First-principles data

Within GGA-PBE, LuIrF$_{6}$ (R-3, No. 148) is found to have a ρ of 6.04 g/cm^3, a ΔE vs. competing phases of 46 meV per atom and a crystal binding energy relative to isolated atoms of 4.93 eV/atom. Within r²SCAN, RbCrF$_{3}$ (P3$_{1}$21, No. 152) is found to have a ρ of 4.27 g/cm^3, a ΔE vs. competing phases of 56 meV per atom and a crystal binding energy relative to isolated atoms of 4.25 eV/atom. Within r²SCAN, SrYb (Fd-3m, No. 227) is found to have a bulk modulus K of 15 GPa. Within r²SCAN, awaruite (FeNi$_{3}$) is found to have a frozen-geometry energy gain of ferromagnetic over antiparallel order of 111.6 meV per magnetic atom, a Δ(E_↑↓ − E_↑↑) per 1% increase in cell volume of 0.35 meV per magnetic atom, a relative volume excess of the ferromagnetic state over the antiparallel spin state of 0.24 % and a FM/AFM ratio of local magnetic moment magnitudes of 1.45.